Within r2SCAN meta-GGA, SrZn₆Si₂ in P4/mmm, no. 123 is found to have a lightness (L*) of 83, a CIE 1976 a* coordinate of 2, a b* value of -2 and a colour coordinate C* (CIELAB) of 3.

TiRh2Zn in P4/mmm was studied in r2SCAN meta-GGA, where its lightness (L*) equals 76, its CIE 1976 a* coordinate equals 3, its b* value equals 1 and its colour coordinate C* (CIELAB) equals 3.

TaNb₄Si₃ in I4/mcm, no. 140 was studied in r2SCAN meta-GGA, where its lightness (L*) equals 78, its CIE 1976 a* coordinate equals 0.00, its b* value equals 2 and its colour coordinate C* (CIELAB) equals 2.

Within r2SCAN meta-GGA, Hf₆ZnAl in P4/mmm, no. 123 is found to have a lightness (L*) of 82, a CIE 1976 a* coordinate of -2, a b* value of 3 and a colour coordinate C* (CIELAB) of 4.

Within r2SCAN meta-GGA, CaCoRuAs₂ in I4̄m2, no. 119 is found to have a lightness (L*) of 76, a CIE 1976 a* coordinate of -2, a b* value of 11 and a colour coordinate C* (CIELAB) of 11.

Within r2SCAN meta-GGA, FeCo₂AlC in P4/mmm, no. 123 is found to have a lightness (L*) of 74, a CIE 1976 a* coordinate of 0.00, a b* value of 6 and a colour coordinate C* (CIELAB) of 7.

MgV₄AlC₂ in P6̄m2, no. 187 was studied in r2SCAN meta-GGA, where its lightness (L*) equals 76, its CIE 1976 a* coordinate equals -1, its b* value equals 3 and its colour coordinate C* (CIELAB) equals 3.

La₄Ga₂C in I4/mmm, no. 139 was studied in r2SCAN meta-GGA, where its lightness (L*) equals 80, its CIE 1976 a* coordinate equals -2, its b* value equals 3 and its colour coordinate C* (CIELAB) equals 4.

Within r2SCAN meta-GGA, Sc4SiS2 in Cmcm is found to have a lightness (L*) of 69, a CIE 1976 a* coordinate of -2, a b* value of -1 and a colour coordinate C* (CIELAB) of 2.

CaPd₃Zn₂ in P6/mmm, no. 191 was studied in r2SCAN meta-GGA, where its lightness (L*) equals 83, its CIE 1976 a* coordinate equals -4, its b* value equals 2 and its colour coordinate C* (CIELAB) equals 5.

Nb₆Al₇ in R3̄m, no. 166 was studied in r2SCAN meta-GGA, where its lightness (L*) equals 79, its CIE 1976 a* coordinate equals 0.00, its b* value equals 2 and its colour coordinate C* (CIELAB) equals 2.

Within r2SCAN meta-GGA, CaYZn₂Al₂ in P3̄m1, no. 164 is found to have a lightness (L*) of 75, a CIE 1976 a* coordinate of 4, a b* value of 1 and a colour coordinate C* (CIELAB) of 4.

Mg6Ir2Zn in P42/mnm was studied in r2SCAN meta-GGA, where its lightness (L*) equals 78, its CIE 1976 a* coordinate equals 3, its b* value equals 2 and its colour coordinate C* (CIELAB) equals 3.

Within r2SCAN meta-GGA, RbOs2O6 in Fd-3m is found to have a lightness (L*) of 60, a CIE 1976 a* coordinate of 32, a b* value of 10 and a colour coordinate C* (CIELAB) of 33.

Within r2SCAN meta-GGA, Zr₃RuCu in Cmcm, no. 63 is found to have a lightness (L*) of 80, a CIE 1976 a* coordinate of 1, a b* value of 4 and a colour coordinate C* (CIELAB) of 4.

BaPt₆Ga₁₂ in R3̄m, no. 166 was studied in r2SCAN meta-GGA, where its lightness (L*) equals 80, its CIE 1976 a* coordinate equals 1, its b* value equals -1 and its colour coordinate C* (CIELAB) equals 1.

Zn13Ga3 in Amm2 was studied in r2SCAN meta-GGA, where its lightness (L*) equals 80, its CIE 1976 a* coordinate equals 0.00, its b* value equals -4 and its colour coordinate C* (CIELAB) equals 4.

Mg₂PdZnGa in P2₁/m, no. 11 was studied in r2SCAN meta-GGA, where its lightness (L*) equals 82, its CIE 1976 a* coordinate equals 4, its b* value equals -2 and its colour coordinate C* (CIELAB) equals 5.

Within r2SCAN meta-GGA, HfCu4Si2 in P42/mnm is found to have a lightness (L*) of 74, a CIE 1976 a* coordinate of 1, a b* value of 1 and a colour coordinate C* (CIELAB) of 1.

Y₂Pt₃ZnSn₄ in P4̄m2, no. 115 was studied in r2SCAN meta-GGA, where its lightness (L*) equals 75, its CIE 1976 a* coordinate equals -1, its b* value equals 1 and its colour coordinate C* (CIELAB) equals 2.

Within r2SCAN+rVV10, AgPbBr4 in P21/c is found to have a lightness (L*) of 36, a CIE 1976 a* coordinate of 4, a b* value of -3 and a colour coordinate C* (CIELAB) of 5.

Within r2SCAN meta-GGA, Sc₂Mg₂Zn₁₅ in R3̄m, no. 166 is found to have a lightness (L*) of 84, a CIE 1976 a* coordinate of -2, a b* value of -3 and a colour coordinate C* (CIELAB) of 3.

Ba₄YZn₅ in P4/mmm, no. 123 was studied in r2SCAN meta-GGA, where its lightness (L*) equals 78, its CIE 1976 a* coordinate equals 2, its b* value equals -7 and its colour coordinate C* (CIELAB) equals 7.

Within r2SCAN meta-GGA, CaCu₂As₂ in I4/mmm, no. 139 is found to have a lightness (L*) of 71, a CIE 1976 a* coordinate of 0.00, a b* value of -1 and a colour coordinate C* (CIELAB) of 1.

Within r2SCAN meta-GGA, CaPd₂ in P6₃/mmc, no. 194 is found to have a lightness (L*) of 77, a CIE 1976 a* coordinate of 1, a b* value of -1 and a colour coordinate C* (CIELAB) of 1.

Ni₃Au₂Ga₈ in Cmmm, no. 65 was studied in r2SCAN meta-GGA, where its lightness (L*) equals 82, its CIE 1976 a* coordinate equals 1, its b* value equals 4 and its colour coordinate C* (CIELAB) equals 4.

InSb2Se in P21/m was studied in r2SCAN+rVV10, where its lightness (L*) equals 79, its CIE 1976 a* coordinate equals -1, its b* value equals -3 and its colour coordinate C* (CIELAB) equals 3.

Within r2SCAN meta-GGA, ScZrCu₃ in C2/m, no. 12 is found to have a lightness (L*) of 76, a CIE 1976 a* coordinate of 4, a b* value of 3 and a colour coordinate C* (CIELAB) of 5.

NbV₂Mo₆ in P1̄, no. 2 was studied in r2SCAN meta-GGA, where its lightness (L*) equals 82, its CIE 1976 a* coordinate equals -1, its b* value equals 3 and its colour coordinate C* (CIELAB) equals 3.

Within r2SCAN+rVV10, AgTa₂Te₄ in Pm, no. 6 is found to have a lightness (L*) of 66, a CIE 1976 a* coordinate of 4, a b* value of -2 and a colour coordinate C* (CIELAB) of 5.

La₃MgIn₂ in P4/mmm, no. 123 was studied in r2SCAN meta-GGA, where its lightness (L*) equals 81, its CIE 1976 a* coordinate equals -4, its b* value equals 2 and its colour coordinate C* (CIELAB) equals 5.

Within r2SCAN meta-GGA, MgAu₅Ge in P4/mmm, no. 123 is found to have a lightness (L*) of 87, a CIE 1976 a* coordinate of -1, a b* value of 15 and a colour coordinate C* (CIELAB) of 15.